the asymmetric 54.0° grain boundary (-2 -11 8)/(-4 -1 2) (Σ63) in CsCl-type NiAl was studied in PBEsol (remark: not checked against measurements; may depend on the cell's size), where its grain boundary energy equals 1.1 J/m².
Within RPBE + harmonic transition-state theory on rescaled rev-vdW-DF2 geometries and vibrations, Cl diffusion into the Al-terminated RuAl(100) surface (Cl areal density 1.4 nm⁻², from the energetically preferred site in the top 2.15 Å to that 2.15–4.3 Å below the surface) (remark: not checked against measurements; a host atom moved far off its site; the saddle leads to a state with a displaced host atom) is found to have a log10 of the rate constant in s⁻¹ (200 °C) of -0.8, a log10 of the rate constant in s⁻¹ (300 °C) of 1.5 and a log10 of the rate constant in s⁻¹ (400 °C) of 3.2.
Within PBE0-D3(BJ)//ωB97X-D3(BJ), the reaction MoS3(g) + e⁻ → MoS2⁻(g) + S(g) (remark: not checked against measurements) is found to have a thermochemical threshold energy at 0 K of 1.52 eV.
Within optB88-vdW//r2SCAN+rVV10, the reaction O-H* + EtI → O-C2H5* + HI (EtI = iodoethane) on amorphous SiO2 with 4.1 OH per nm² (1.45 nm² cell) (remark: r2SCAN+rVV10 missed its lab check on barriers; one patch of a glass that a learned potential made; the slab has a lower form) is found to have an activation barrier (from the adsorbed state) of 1.98 eV and a transition-state energy (relative to the separated reactants) of 1.05 eV.